- aqueous [Co(C₃H₂O₄)₂(H₂O)₂]²⁻ ion, octahedral, quartet, ligand bound by 4 carboxyl O; ligand, in any protonation state: malonate: ωB97M-V/SMD//B3LYP-D4 with no outer waters Wiberg bond index between Co and the carboxyl O of the ligand 0.19, WBI for the Co–O_water bond 0.12
- monocation [Co(C₃H₆NO₃)(H₂O)₄]⁺ in water solution, octahedral, quartet, ligand bound by 1 amine N and 1 carboxyl O, protonated at alcohol O; ligand, in any protonation state: L-serinate: ωB97M-V/SMD//B3LYP-D4 with no outer waters Wiberg bond index between Co and the carboxyl O of the ligand 0.20, Co-N(amine) bond order (Wiberg) 0.21, minimum Co–water Wiberg bond order 0.14, maximum Co–OH₂ Wiberg bond index 0.16